Calculated properties

rev-vdW-DF2+U+SOC gives a sheet of AmOI an electron affinity (EA) of 4.31 eV.

r²SCAN gives a sheet of Bi2Te3 an electron affinity (EA) of 4.17 eV.

LDA predicts that a freestanding sheet of ordered SnSe0.5Te0.5 (+1.2% equibiaxial in-plane strain) has an electron affinity (EA) of 4.02 eV.

PBEsol gives a freestanding sheet of ThNI an electron affinity (EA) of 3.30 eV.

HSE06@PBE gives a freestanding sheet of BiSb3SeTe5 (ΔL/L_0 = +4% along the in-plane direction orthogonal to a shortest lattice vector, other dimensions clamped) (remark: doubtful) an electron affinity (EA) of 4.37 eV.

r²SCAN gives a freestanding sheet of CdBr2 (lattice parameters set to CdCl2 values) an electron affinity (EA) of 3.40 eV.

HSEsol gives a freestanding sheet of Sn2HfS6 (lattice parameters set to Sn2PtS6 values) an electron affinity (EA) of 5.35 eV.

PBEsol predicts that a sheet of Sn3S4Se2 (+0.75% biaxial strain in its plane) has an electron affinity (EA) of 5.26 eV.

PBEsol+D3(BJ) predicts that a sheet of InSe (-0.8% uniaxial strain along a shortest lattice vector) has an electron affinity (EA) of 4.15 eV.

PBEsol+U gives a freestanding sheet of AmOBr (+0.75% equibiaxial in-plane strain) an electron affinity (EA) of 4.84 eV.

PBEsol predicts that a freestanding sheet of CeNI has an electron affinity (EA) of 4.72 eV.

SCAN predicts that a freestanding sheet of GeBiSbTe4 (+1.2% equibiaxial in-plane strain) (remark: doubtful) has an electron affinity (EA) of 5.06 eV.